Simulation summary

Formula	Space group	Theory	Result
Tl2TiO3	No. 62	the study of doping limits (r2SCAN, against HSE06's band edges)	n-type doping limit below the CBM 0.16 eV
LiBa2ReN4	No. 11	the study of doping limits (r2SCAN, against HSE06's band edges)	n-type doping limit below the CBM -0.97 eV; p-type Fermi level limit above Ev 1.07 eV; minimum of the electron and hole doping limits -0.97 eV
Mg2ZnO3	No. 164	the study of doping limits (r2SCAN, against HSE06's band edges)	n-type doping limit below the CBM 1.02 eV; p-type Fermi level limit above Ev 0.54 eV; minimum of the electron and hole doping limits 0.54 eV
BaGa2GeS6	P1	the study of doping limits (r2SCAN+rVV10, against HSE06's band edges)	n-type doping limit below the CBM 1.43 eV; p-type Fermi level limit above Ev 1.15 eV; higher of the two doping limits, each measured into the gap from its band edge 1.43 eV
Cu2MgSiSe2S2	No. 5	the study of doping limits (r2SCAN, against HSE06's band edges)	n-type doping limit below the CBM 1.397 eV; p-type Fermi level limit above Ev 0.09 eV
15R-ZnS	No. 160	the study of doping limits (r2SCAN, against HSE06's band edges)	n-type doping limit below the CBM 0.197 eV; p-type Fermi level limit above Ev -0.37 eV
CdAl4As4S	No. 160	the study of doping limits (r2SCAN, against HSE06's band edges)	n-type doping limit below the CBM 0.56 eV; p-type Fermi level limit above Ev 0.46 eV
In2HfS3	No. 11	the study of doping limits (r2SCAN+rVV10, against HSE06's band edges)	n-type doping limit below the CBM -0.26 eV; p-type Fermi level limit above Ev -0.06 eV
HgCd2SeS2	Cmc21	the study of doping limits (r2SCAN+rVV10, against HSE06's band edges)	n-type doping limit below the CBM -0.50 eV; p-type Fermi level limit above Ev 0.12 eV; higher of the two doping limits, each measured into the gap from its band edge 0.12 eV
BiCuO2	No. 11	the study of doping limits (r2SCAN+rVV10, against HSE06's band edges)	n-type doping limit below the CBM 0.13 eV; p-type Fermi level limit above Ev -0.06 eV
Ga2Te3	No. 9	the study of doping limits (r2SCAN+rVV10, against HSE06's band edges)	n-type doping limit below the CBM 0.21 eV; p-type Fermi level limit above Ev -0.24 eV
chalcopyrite CdGeAs2	I-42d	the study of doping limits (r2SCAN, against HSE06's band edges)	n-type doping limit below the CBM -0.61 eV; p-type Fermi level limit above Ev -0.31 eV; minimum of the electron and hole doping limits -0.61 eV
K2Ag2SnSe4	No. 13	the study of doping limits (r2SCAN+rVV10, against HSE06's band edges)	n-type doping limit below the CBM 0.304 eV; p-type Fermi level limit above Ev 0.39 eV
Cu2CdO4	No. 88	the study of doping limits (r2SCAN, against HSE06's band edges)	n-type doping limit below the CBM -1.55 eV; p-type Fermi level limit above Ev 0.19 eV; minimum of the electron and hole doping limits -1.55 eV
Be2SeS	P-4m2	the study of doping limits (r2SCAN, against HSE06's band edges)	n-type doping limit below the CBM 0.016 eV; p-type Fermi level limit above Ev -0.48 eV
SrGa2As2	No. 10	the study of doping limits (r2SCAN, against HSE06's band edges)	n-type doping limit below the CBM 0.09 eV; p-type Fermi level limit above Ev -1.02 eV; minimum of the electron and hole doping limits -1.02 eV
PbSb2O6-type CaSb2O6	No. 162	the study of doping limits (r2SCAN, against HSE06's band edges)	n-type doping limit below the CBM -0.53 eV; p-type Fermi level limit above Ev 1.27 eV
Ba2PrGaS5	No. 69	the study of doping limits (r2SCAN, against HSE06's band edges)	n-type doping limit below the CBM 1.05 eV; p-type Fermi level limit above Ev 1.26 eV
BiScO4	No. 13	the study of doping limits (r2SCAN, against HSE06's band edges)	n-type doping limit below the CBM 0.03 eV; p-type Fermi level limit above Ev 1.63 eV
In3SbS6	No. 11	the study of doping limits (r2SCAN+rVV10, against HSE06's band edges)	n-type doping limit below the CBM 0.84 eV; p-type Fermi level limit above Ev 0.78 eV
KMgAs	No. 129	the study of doping limits (r2SCAN+rVV10, against HSE06's band edges)	n-type doping limit below the CBM -0.44 eV; p-type Fermi level limit above Ev -0.54 eV; minimum of the electron and hole doping limits -0.54 eV
MgZnGe2P4	I-4	the study of doping limits (r2SCAN, against HSE06's band edges)	n-type doping limit below the CBM 0.34 eV; p-type Fermi level limit above Ev 0.49 eV; higher of the two doping limits, each measured into the gap from its band edge 0.49 eV
Sr4CaO5	No. 87	the study of doping limits (r2SCAN+rVV10, against HSE06's band edges)	n-type doping limit below the CBM -0.17 eV; p-type Fermi level limit above Ev 0.14 eV
Ca3BN3	No. 123	the study of doping limits (r2SCAN, against HSE06's band edges)	n-type doping limit below the CBM -0.76 eV; p-type Fermi level limit above Ev -0.01 eV; minimum of the electron and hole doping limits -0.76 eV